{"compound": "H-terminated Si(100)-(2×1) (one H per dimer atom)", "system": "gain peak (mostly the antisymmetric C-H stretch of CH3 bonded to N; the lower in wavenumber of 2 such) in the infrared difference spectrum (after less before, reacting groups only, field normal to the surface, 20 cm-1 line width) of the step Si-H* + HfCp(NMe2)3 → Si-Hf(C5H5)(NMe2)2* + HNMe2, cell covering 1.2 square nanometres", "method": "r²SCAN+rVV10", "remark": "not checked against measurements; this method's intensities are noisy on Si and Ge, and weak ones by twofold or more; the product may have lower forms", "infrared intensity gained (per cell, as that of one line of the same height) [km/mol]": 25}